Calculated properties

CuCd2O3 (P2_1/c, no. 14) / r2SCAN+U / atomic volume 11.9 Å³/atom
SrMg2Ge (P4/nmm, no. 129) / r²SCAN / atomic volume 25.3 Å³/atom
Mg3Rh2H12 (P-3, no. 147) / r²SCAN / atomic volume 8.4 Å³/atom
Fe3Co2Rh3 (R-3m, no. 166) / r²SCAN / atomic volume 12.8 Å³/atom
MnCo4Ir2B5 (P-3m1) / r²SCAN / atomic volume 9.6 Å³/atom
Fe3Zn3As4 (C2/m, no. 12) / r2SCAN+rVV10 / atomic volume 15.8 Å³/atom
Pt2ScInTe5 (C2/m), no spin / r2SCAN+rVV10 / atomic volume 26.1 Å³/atom
Zr2W3N6 (P6_3/mcm, no. 193) / r2SCAN+rVV10 / atomic volume 11.2 Å³/atom